First-principles data

At the rev-vdW-DF2 on r2SCAN+rVV10 geometries level, one Kr atom in glassy MgAl2O4 (at one cell's lowest site, centred 2.12 Å from the nearest atom of the undisturbed glass, closest contact Kr to O 2.61 Å) (remark: not checked against measurements; a learned potential made the glass; bonds of the glass change) shows a solution energy E_sol (gas-phase reference, negative = bound) of 2.29 eV.
At the HISS level, a single oxygen vacancy co-decorated with H and F near the amorphous SiO2/amorphous InGaZnO4 heterointerface (1.6 Å into the amorphous SiO2 from interface 1) (remark: one site in one model; one charge is only metastable; includes a wider rearrangement of the stack; the same calculation in HSE06 missed its lab check) shows a (+2/0) charge transition level above the VBM of amorphous InGaZnO4 of 4.16 eV.
According to r²SCAN, an O atom (bonded to 3 In; to 4 In without the defect; 3.91 Å from the defect) at interstitial H (charge +1; as a hydroxyl; nearest metals In at 2.4 Å, In at 2.6 Å, In at 2.7 Å, In at 2.8 Å and In at 3.1 Å) in amorphous In-Ga-Zn oxide (In:Ga:Zn = 10:1:1) (remark: such values missed their lab check; a learned potential made the glass) has a nuclear quadrupole coupling constant C_Q of ¹⁷O of 3.94 MHz and an EFG tensor asymmetry of 0.22.
At the r2SCAN+rVV10 + harmonic transition-state theory on rescaled r2SCAN geometries and vibrations level, P migration by the interstitial mechanism in RuO2 in P42/mnm (in the fastest direction, within the (001) plane, under 1 bar each of PH3 and H2, as if the solution stayed dilute and no compound formed) (remark: not checked against measurements; run without spin, though r2SCAN would give the crystal moments; one saddle of the network is mostly a move of host atoms, with an assumed prefactor; a lower path may have been missed; beyond the dilute limit, so only a formal value) shows a log₁₀[Φ/(atoms m⁻¹ s⁻¹)] at 100 °C of 2.1, a log₁₀[Φ/(atoms m⁻¹ s⁻¹)] at 400 °C of 11.1 and a log₁₀[Φ/(atoms m⁻¹ s⁻¹)] at 800 °C of 15.4.
At the PBE0-D3(BJ)/SMD//B3LYP-D4 level, the aqueous cleavage of the Ge-O bond of Ge(GeH3)(OH)2-OGeH3 (a cluster model of germanium's native oxide) by HF with H3O⁺ (3 further explicit waters, etchant at 1 mol/L, its parts already together, associative path) (remark: this method missed its lab check) shows a ΔG(separated reactants → reactant complex) at 25 °C of 11.3 kJ/mol, a ΔG‡(TS1) vs. separated reactants (Ge–F formation + H transfer, 25 °C) of 28.0 kJ/mol, a free energy of intermediate 1 (adduct) at 25 °C with respect to the separated reactants of 6.3 kJ/mol, a ΔG(separated reactants → TS2) at 25 °C (H transfer) of 14.4 kJ/mol, a Gibbs energy ΔG of the 2nd intermediate (addition complex) relative to the infinitely separated reactants at 25 °C of 17.6 kJ/mol and a Gibbs free energy change from the isolated reactants to transition state 3 (germanium–oxygen bond scission) at 25 °C of 20.1 kJ/mol.
According to r²SCAN, an O atom (neighbours Ga at 1.90 Å (which has 4 O), In at 2.15 Å (5 O), In at 2.32 Å (6 O), In at 2.32 Å (6 O); 2.04 Å from the defect) at an O vacancy (charge +2; the missing O was bonded to 2 In and 1 Ga; nearest metals Ga at 1.8 Å, In at 2.0 Å, In at 2.5 Å, In at 3.4 Å and Zn at 3.5 Å) in amorphous In-Ga-Zn-O (In:Ga:Zn = 3:1:1) (remark: such values missed their lab check; a learned potential made the glass; includes a lasting rearrangement of the glass) has a nuclear quadrupole coupling constant C_Q of ¹⁷O of -2.70 MHz and an EFG tensor asymmetry of 0.35.
At the HSE06+rVV10 on r2SCAN+rVV10 geometries level, one Nb atom on free-standing monolayer 1H-WSe2 with a vacancy of one W and three of its Se neighbours (cut from the upper face) (remark: the same calculation in r2SCAN+rVV10 missed its lab check) shows a binding energy at the most stable site, relative to the free atom (positive = bound) of 8.42 eV and an energy change from an adatom on the pristine sheet to the most stable site of -6.66 eV.
At the r2SCAN-D4/SMD//B3LYP-D4 level, the aqueous cleavage of the Si-O bond of Si(CH3)2-O in the ring Si(CH3)2O(SiH2O)3 (a cluster model of a low-k organosilicate) by HF with H3O⁺ (3 further explicit waters, etchant at 1 mol/L, its parts already together, direct path with no adduct) (remark: this method missed its lab check; the change with temperature is unreliable) shows a base-10 logarithm of the per-bond Eyring rate in s⁻¹ at 80 °C and a pre-associated etchant concentration of 1 mol L⁻¹ of -1.8.
According to HISS, a Re substitutional on Zn in zincite (zinc oxide) (net spin 2 μB at charge +3 and 3 μB at charge +2) (remark: from an extrapolated curve; such barriers missed their lab check, and real ones can be far lower) has a classical electron-capture energy barrier from the crossing of the configuration-coordinate curves, initial charge +3 of 0.03 eV, an Eb (Marcus), electron capture, q = +3 of 0.03 eV and a Marcus activation energy for hole capture by the defect in charge state +2 of 0.15 eV.
At the r2SCAN-D4//ωB97X-D3(BJ) level, the gas-phase dissociative electron attachment e⁻ + Se(NHMe)(NEtMe) → Se(NHMe)⁻ + NEtMe (remark: not checked against measurements) shows a thermochemical onset at 0 K of 0.32 eV.
According to HSE06 at r2SCAN's lattice, the H-N pair (H_{i}–N_{i}) in wurtzite aluminum nitride (charge +1, C1 symmetry, local vibrational mode: the 3rd highest of 4, mainly a stretch of N-N) has a harmonic frequency of 1332 1/cm.
At the LAK ΔSCF on r2SCAN geometries level, a Ga atom (with a share of the trapped electrons; neighbours O at 1.88, 1.88 and 2.07 Å; nearest metal In at 2.72 Å; 1.45 Å from the defect) at an O vacancy (charge 0; the missing O was bonded to 2 In and 1 Ga; nearest metals Ga at 1.5 Å, In at 2.4 Å, In at 2.5 Å, Zn at 2.9 Å and Ga at 2.9 Å) in amorphous In-Ga-Zn-O (In:Ga:Zn = 2:3:1) (remark: not checked against measurements; a learned potential made the glass) shows a Ga 2p core-level shift (CLS) from the mean Ga binding energy in the pristine film of -0.69 eV.
According to LAK on r2SCAN geometries, an O atom (bonded to 3 In; 3.66 Å from the defect) at an O vacancy holding one H (charge +1; as H on metal; the missing O was bonded to 1 In and 3 Ga; nearest metals Ga at 1.9 Å, Ga at 1.9 Å, Ga at 2.2 Å, In at 2.3 Å and Ga at 3.4 Å) in amorphous In-Ga oxide (In:Ga = 1:2) (remark: such values missed their lab check; a learned potential made the glass) has a nuclear quadrupole coupling constant C_Q of ¹⁷O of 4.07 MHz.
According to DD-r2SCAN, a Fe substitutional on Si in sinoite (disilicon dinitride oxide) (net spin 5 μB at charge -1 and 4 μB at charge -2) (remark: such values missed their lab check) has a vertical transition energy for radiative electron capture, initial charge state -1 of 1.60 eV, a vertical excitation energy from the defect level to the CBM, initial charge state -2 of 3.26 eV, a classical (Franck-Condon) emission energy for radiative hole capture at charge -2 of 4.79 eV and a vertical hole photoionization energy of the defect in charge state -1 of 6.45 eV.
According to HSE06, a C vacancy near the interface of SiO2 on the polar faces of 4H-SiC (model 3) (0.7 Å into the 4H-SiC from interface 2, the C face, (000-1), of 4H-SiC against SiO2, at a site bonded to 4 Si) (remark: one site in one model; the defect moves or rebonds away from this site) has a net spin magnetic moment in charge state 0 of 0.00 Bohr magnetons and a shortest Si···Si separation across the vacancy, charge state 0 of 3.09 Å.
According to RPBE on rescaled rev-vdW-DF2 geometries, silicon incorporated substitutionally at one lattice site 5.2 Å into ferromagnetic nickel from its (100) surface (remark: the same calculation in rev-vdW-DF2 missed its lab check on pure metals) has an E_f(Si_Ni) vs. solid Si and FM bulk Ni of -1.50 eV.
At the optB88-vdW//rev-vdW-DF2 level, NO adsorbed on Si-terminated HfSi(210) (axes b < c < a) (remark: the same calculation in rev-vdW-DF2 missed its lab check) shows an adsorption energy, with more negative values meaning stronger binding of -3.38 eV and an energy of formation from NH3(g), H2O(g) and H2(g) of 0.71 eV.
According to r²SCAN, the Al-S pair (Al on Mo's site and S on Mo's site) in Mo in Im-3m (108-site supercell, 5.11 Å apart, on lattice sites 5.23 Å apart, sharing no host neighbours) has a shortest S-Mo interatomic distance of 2.55 Å and a displacement of S from the ideal lattice site of 0.21 Å.
According to r2SCAN ΔSCF on r2SCAN+rVV10 geometries, an N atom (bonded to 3 C and Al) of intact adsorbed AlH3(NMe3) on uncovered (0001) face of ruthenium (coverage 0.99 per nm²) (remark: its lab check passed, but had no case like this; the hole is probably overscreened in this small cell) has a N 1s core-level binding energy (CLBE, Fermi-level reference, aligned to one measured peak) of 402.22 eV.
At the r2SCAN+rVV10 on rev-vdW-DF2 geometries level, an ordered monolayer of the carboxylic acid C13H26O2 (R-COOH → RCOO* + ½ H2, R = dodecyl) on clean Pt(111) single-crystal surface (5 molecules per nm², 1 per cell) (remark: not checked against measurements) shows a grafting energy per molecule from the vapour onto the ungrafted surface (favourable when negative) of -1.33 eV and a φ (uncoated substrate) of 5.84 eV.
At the rev-vdW-DF2 level, the reaction Sc(CH3C(O)CHC(CH2)O)(acac)2* → Sc(acac)2* + CH3C(O)CHC(CH2)O* on Sc/Si-terminated ScSi(010) (axes c < a < b) (acac: acetylacetonate) (remark: this method puts whole depositions too far uphill) shows a reaction energy with each species adsorbed separately of -0.99 eV.
According to ωB97M-V/SMD//B3LYP-D4, the titanium silicate model compound Si(OH)3-OTi(OH)3 undergoing Si–O cleavage by OH⁻ in aqueous medium (3 further explicit waters, etchant at 1 mol/L, associative path) (remark: this method missed its lab check; the metal has fewer neighbors than in many solids, so may react far more easily than its film; the metal may hold too few waters; forms with a further bridge, which can be much lower, were left out) has an overall free-energy barrier ΔG‡ (25 °C, largest climb from the reactants or any earlier minimum) of 61.0 kJ/mol and a decadic logarithm of the Eyring–Polanyi rate per bond in s⁻¹ at 25 °C with etchant at 1 mol dm⁻³ of 2.1.
At the PBE0-D3(BJ)//ωB97X-D3(BJ) level, the gas-phase ligand exchange NbCp(CO)4 + AlH3 → NbH(CO)4 + AlH2Cp (remark: not checked against measurements) shows an enthalpy of reaction at 298 K of 219.2 kJ/mol.
According to ωB97M-V//r2SCAN+rVV10, the etch reaction PbF2(s) + 2 CH3OH(g) → Pb(OCH3)2(g) + 2 HF(g) of bulk crystalline PbF2 in Fm-3m (remark: only r2SCAN+rVV10 has a lab check's verdict) has an energy of the overall reaction per atom removed of 3.56 eV.